Computed values

HSE06 ΔSCF on r2SCAN+rVV10 geometries run on clean monoclinic HfO2(-111) slab, surface Hf atom (bonded to 6 O, and to S of the adsorbate; 1.1 Å below the adsorbate-free surface's top heavy atom) beside intact adsorbed BuSH, coverage 0.76 per nm² (remark: its lab check passed, but had no case like this; its calibration, in a metal, may not carry over; less sure for a transition metal in a compound) finished: Hf 4f7/2 core-level binding energy (CLBE, from the surface's pre-adsorption vacuum level, aligned to one measured peak) = 21.71 eV
rev-vdW-DF2 run on α-cristobalite SiO2(101) with 4.9 single silanols per nm², band of the Si-O stretch of OH bonded to Hf and Si (one mode per cell) at the reacting site after the step O-Hf(C5H5)(OH)2* + H2O → O-Hf(OH)3* + CpH (earlier: HfCp(NMe2)3 binds at O-H and loses NMe2 as HNMe2, then H2O replaces the grafted group's NMe2 with OH, releasing HNMe2 (twice)), 1.6 nm² cell (remark: such values missed their lab check in r2SCAN+rVV10; the product may have lower forms) finished: vibrational frequency in the harmonic approximation = 864 1/cm